Calculated properties

1. amorphous InGaZnO4, O atom (bonded to 2 In and 2 Zn; 3.33 Å from the defect) at an O vacancy (charge +2; the missing O was bonded to 1 In, 1 Ga and 1 Zn; nearest metals Zn at 2.0 Å, Ga at 2.3 Å, In at 2.5 Å, Ga at 3.1 Å and Ga at 3.3 Å): r2SCAN (remark: such values missed their lab check; a learned potential made the glass; the sign means little, as η is near 1) ¹⁷O quadrupolar coupling constant C_Q -1.74 MHz, quadrupole asymmetry parameter η 0.92